Computed values

PBEsol gives the (100) surface plane of tetragonal indium gallium arsenide In2GaAs3 (I-4m2, #119) (4.2 Å film) a mean distance to the nearest neighbour of 2.510 Å, a distance between the film's outermost nuclei of 2.972 Å and a shortest distance between two atoms of 2.414 Å.

PBEsol gives the (110) surface of W6Mo (C2/m) (13.0 Å film) a mean distance to the nearest neighbour of 2.645 Å, a distance between the film's outermost nuclei of 11.96 Å and a shortest distance between two atoms of 2.524 Å.

PBEsol gives the (111) surface plane of fluorite-type NiSi2 (9.3 Å film) a mean distance to the nearest neighbour of 2.306 Å, a distance between the film's outermost nuclei of 7.515 Å and a shortest distance between two atoms of 2.295 Å.

PBE predicts that the (001) surface plane of monoclinic titanium telluride Ti3Te4 (C2/m, #12) (18.6 Å film) has a mean distance to the nearest neighbour of 2.705 Å, a distance between the film's outermost nuclei of 17.87 Å and a shortest distance between two atoms of 2.567 Å.

PBEsol predicts that the (010) surface plane of monoclinic TiSiN2O (Cc, #9) (11.6 Å film) has a mean distance to the nearest neighbour of 1.698 Å, a distance between the film's outermost nuclei of 11.21 Å and a shortest distance between two atoms of 1.614 Å.

PBEsol predicts that the (11-20) surface plane of hexagonal YSi2 (8.1 Å film) has a mean distance to the nearest neighbour of 2.556 Å, a distance between the film's outermost nuclei of 6.255 Å and a shortest distance between two atoms of 2.333 Å.

PBE predicts that the (11-20) surface plane of trigonal Cd2SeTe (P3m1, #156) (11.3 Å film) has a mean distance to the nearest neighbour of 2.687 Å, a distance between the film's outermost nuclei of 9.721 Å and a shortest distance between two atoms of 2.593 Å.

r²SCAN gives the (100) surface plane of monoclinic NaNiO2 (5.0 Å film) a mean distance to the nearest neighbour of 1.923 Å, a distance between the film's outermost nuclei of 4.851 Å and a shortest distance between two atoms of 1.814 Å.

PBEsol gives a film, in (0001) orientation, of Ti (about 9 Å thick, with Nb for the outermost Ti) a mean distance to the nearest neighbour of 2.877 Å, a height between the outermost atoms of 7.058 Å and a distance from a replaced site to the nearest atom of the rest of the film of 2.905 Å.

PBEsol gives the (001) surface plane of orthorhombic intermetallic Ru2Pt (Immm, #71) (4.1 Å film) a mean distance to the nearest neighbour of 2.523 Å, a distance between the film's outermost nuclei of 2.469 Å and a shortest distance between two atoms of 2.469 Å.

PBE gives the (110) surface plane of sodium chloride NaCl (14.1 Å film) a mean distance to the nearest neighbour of 2.781 Å, a distance between the film's outermost nuclei of 12.11 Å and a shortest distance between two atoms of 2.712 Å.

PBE gives the (001) surface of InTe (Fm-3m) (12.6 Å film) a mean distance to the nearest neighbour of 3.065 Å, a distance between the film's outermost nuclei of 10.11 Å and a shortest distance between two atoms of 3.035 Å.

PBEsol gives the (11-20) surface plane of trigonal lutetium yttrium oxide LuYO3 (P3m1, #156) (3.6 Å film) a mean distance to the nearest neighbour of 2.072 Å, a distance between the film's outermost nuclei of 2.194 Å and a shortest distance between two atoms of 2.039 Å.

PBEsol predicts that the (11-20) surface plane of rhombohedral scandium indium nitride ScInN2 (R-3m, #166) (6.5 Å film) has a mean distance to the nearest neighbour of 2.119 Å, a distance between the film's outermost nuclei of 4.749 Å and a shortest distance between two atoms of 2.064 Å.

PBE gives the (110) surface of TaNi2 (I4/mmm) (9.0 Å film) a mean distance to the nearest neighbour of 2.513 Å, a distance between the film's outermost nuclei of 6.687 Å and a shortest distance between two atoms of 2.492 Å.

PBEsol predicts that the (100) surface plane of orthorhombic intermetallic NbW (Cmmm, #65) (8.0 Å film) has a mean distance to the nearest neighbour of 2.669 Å, a distance between the film's outermost nuclei of 6.305 Å and a shortest distance between two atoms of 2.611 Å.